Calculated properties

NaAgO in P42/ncm; r2SCAN; magnetic moment 0.00 μB/atom
GdY3S6 in R3; PBE; magnetic moment 0.70 μB/atom
Na3TlAg2O6 in No. 12; r2SCAN+rVV10; magnetic moment 0.00 μB/atom
NbVSi4 in No. 181; r2SCAN; magnetic moment 0.00 μB/atom
CsSi in C2/c; r2SCAN+rVV10; magnetic moment 0.00 μB/atom
CHN2Cl2 in No. 2; r2SCAN+D4; magnetic moment 0.00 μB/atom
γ-iron(III) oxide-hydroxide in No. 36; r2SCAN+U+rVV10; magnetic moment 0.00 μB/atom
K2MnP2O7 in No. 113; r2SCAN+U; magnetic moment 0.00 μB/atom
CoMnS2 in P63mc; r2SCAN; magnetic moment 0.00 μB/atom
YAuIn in No. 189; PBE; magnetic moment 0.00 μB/atom
Li2LaMg in No. 225; r2SCAN; magnetic moment 0.00 μB/atom
KCoF4 in No. 63; r2SCAN+U; magnetic moment 0.00 μB/atom
Rb2Tl3Hf2F13 in No. 12; PBE; magnetic moment 0.00 μB/atom
FeAlF5 in No. 15; r2SCAN+U; magnetic moment 0.00 μB/atom
T′-La2PdO4; r2SCAN; magnetic moment 0.00 μB/atom
KHCO3 in P-1; r2SCAN+rVV10; magnetic moment 0.00 μB/atom
Li2ZnSiS4 in No. 121; HSE06; magnetic moment 0.00 μB/atom
BaMnF6 in No. 166; r2SCAN+U (remark: the magnetic order is undecided); magnetic moment 0.38 μB/atom
Sr2SbI in No. 160; r2SCAN+rVV10; magnetic moment 0.00 μB/atom
TlLa5Se8 in No. 82; r2SCAN+rVV10; magnetic moment 0.00 μB/atom
Eu2MgWO6 in No. 14; PBE; magnetic moment 0.00 μB/atom
V2OCl2 in No. 164; r2SCAN+rVV10; magnetic moment 0.00 μB/atom
YbNiC2 in No. 38; r2SCAN; magnetic moment 0.09 μB/atom
MgVO3 in No. 9; r2SCAN+U; magnetic moment 0.20 μB/atom